amorphous In-Ga-Zn-O (In:Ga:Zn = 1:2:1), Ga atom (bonded to 4 O; 3.33 Å from the defect) at an O vacancy (charge +2; the missing O was bonded to 2 In, 1 Ga and 1 Zn; nearest metals Ga at 2.1 Å, In at 2.3 Å, Zn at 2.6 Å, In at 3.1 Å and Zn at 3.3 Å) by DFT (r2SCAN) (remark: such values missed their lab check; a learned potential made the glass) -> ⁷¹Ga QCC (C_Q) 14.1 MHz, EFG tensor asymmetry 0.48
amorphous In-Ga-Zn-O (In:Ga:Zn = 1:4:1), Ga atom (bonded to 5 O; 2.42 Å from the defect) at interstitial H (charge +1; as a hydroxyl; nearest metals Ga at 2.4 Å, Ga at 2.4 Å, Ga at 2.8 Å, Zn at 2.9 Å and Ga at 3.0 Å) by HSE06 on r2SCAN geometries (remark: such values missed their lab check; a learned potential made the glass) -> ⁷¹Ga QCC (C_Q) -18.0 MHz
amorphous Ga-Zn oxide (Ga:Zn = 5:1), Ga atom (bonded to 4 O; 2.88 Å from the defect) at an O vacancy holding one H (charge +1; as H on metal; the missing O was bonded to 2 Ga and 1 Zn; nearest metals Ga at 2.0 Å, Ga at 2.0 Å, Zn at 2.6 Å, Ga at 3.1 Å and Ga at 3.3 Å) by DFT (r2SCAN) (remark: such values missed their lab check; a learned potential made the glass) -> ⁷¹Ga QCC (C_Q) 16.6 MHz, EFG tensor asymmetry 0.44
amorphous indium-gallium oxide (2:1 In:Ga), Ga atom (bonded to 5 O at 1.84 to 2.05 Å), defect-free, quenched sample 8 by HSE06 on r2SCAN geometries (remark: such values missed their lab check; a learned potential made the glass) -> ⁷¹Ga QCC (C_Q) -11.4 MHz
amorphous In-Ga-Zn-O (In:Ga:Zn = 3:2:1), Ga atom (neighbours O at 1.86, 1.88, 1.94 and 2.10 Å; H at 1.63 Å; nearest metal Zn at 3.12 Å; 1.63 Å from the defect) at an O vacancy holding one H (charge +1; as H on metal; the missing O was bonded to 1 In, 2 Ga and 1 Zn; nearest metals Ga at 1.8 Å, In at 2.0 Å, Ga at 2.6 Å, Zn at 3.1 Å and Ga at 3.2 Å) by DFT (r2SCAN) (remark: such values missed their lab check; a learned potential made the glass) -> ⁷¹Ga QCC (C_Q) -9.5 MHz, EFG tensor asymmetry 0.40
amorphous indium-gallium oxide (3:1 In:Ga), Ga atom (bonded to 5 O; 3.04 Å from the defect) at an O vacancy with one H 2.6 Å away (charge -1; as H on metal; the missing O was bonded to 3 In; the metals nearest to the vacant site are In at 1.6 Å, In at 2.2 Å, In at 2.5 Å, In at 2.8 Å and Ga at 3.0 Å) by HSE06 on r2SCAN geometries (remark: such values missed their lab check; a learned potential made the glass; it may ionize in a larger cell; metals trap two of the electrons, and in HSE06 such forms are almost never as stable as charge +1) -> ⁷¹Ga QCC (C_Q) 23.4 MHz
amorphous indium-gallium oxide (1:2 In:Ga), Ga atom (bonded to 4 O; 3.83 Å from the defect) at an O vacancy (charge 0; the missing O was bonded to 1 In and 2 Ga; nearest metals In at 1.6 Å, Ga at 1.7 Å, Ga at 2.4 Å, Ga at 3.2 Å and Ga at 3.7 Å) by DFT (r2SCAN) (remark: such values missed their lab check; a learned potential made the glass) -> ⁷¹Ga QCC (C_Q) -10.0 MHz, EFG tensor asymmetry 0.70
amorphous gallium-zinc oxide (1:1 Ga:Zn), Ga atom (bonded to 4 O; 3.00 Å from the defect) at an O vacancy (charge +2; the missing O was bonded to 2 Ga and 1 Zn; nearest metals Ga at 3.0 Å, Zn at 3.0 Å, Ga at 3.0 Å, Ga at 3.0 Å and Ga at 3.7 Å) by HSE06 on r2SCAN geometries (remark: such values missed their lab check; a learned potential made the glass; includes a lasting rearrangement of the glass) -> ⁷¹Ga QCC (C_Q) -12.3 MHz
amorphous In-Ga oxide (In:Ga = 1:1), Ga atom (bonded to 4 O; to 5 O without the defect; 2.41 Å from the defect) at an O vacancy (charge +2; the missing O was bonded to 3 In and 1 Ga; nearest metals In at 2.3 Å, Ga at 2.4 Å, In at 2.6 Å, In at 2.8 Å and In at 3.8 Å) by HSE06 on r2SCAN geometries (remark: such values missed their lab check; a learned potential made the glass) -> ⁷¹Ga QCC (C_Q) 24.7 MHz
amorphous gallium-zinc oxide (1:2 Ga:Zn), Ga atom (with a share of the trapped electrons; neighbours O at 1.90, 1.94 and 1.97 Å; nearest metal Zn at 2.40 Å; 1.92 Å from the defect) at an O vacancy holding one H (charge -1; as H on metal; the missing O was bonded to 2 Ga and 1 Zn; nearest metals Zn at 1.8 Å, Ga at 1.9 Å, Ga at 2.1 Å, Zn at 2.7 Å and Ga at 3.4 Å) by HSE06 on r2SCAN geometries (remark: such values missed their lab check; a learned potential made the glass; metals trap two of the electrons, and in HSE06 such forms are almost never as stable as charge +1) -> ⁷¹Ga QCC (C_Q) -28.9 MHz, EFG tensor asymmetry 0.26
amorphous In-Ga oxide (In:Ga = 1:5), Ga atom (bonded to 5 O; 3.84 Å from the defect) at interstitial H (charge -1; as H on metal; nearest metals Ga at 1.5 Å, Ga at 2.3 Å, Ga at 2.9 Å, Ga at 3.3 Å and In at 3.4 Å) by LAK on r2SCAN geometries (remark: such values missed their lab check; a learned potential made the glass; usually not the lowest form at this charge) -> ⁷¹Ga QCC (C_Q) 17.2 MHz
amorphous In-Ga-Zn-O (In:Ga:Zn = 2:3:1), Ga atom (bonded to 4 O at 1.82 to 1.85 Å), defect-free, quenched sample 5 by DFT (r2SCAN) (remark: such values missed their lab check; a learned potential made the glass) -> ⁷¹Ga QCC (C_Q) 10.8 MHz, EFG tensor asymmetry 0.74